DFT results

Crystal, Symmetry, Method, Remark, Energy of mixing from LiLaO2 and LiSbO2 in the P4/nmm structure [meV/atom]
Li₄LaSb₃O₈, "I4mm, #107", SevenNet-0 (machine-learned potential), doubtful: the cell and its end members may not have kept one structure, 22.47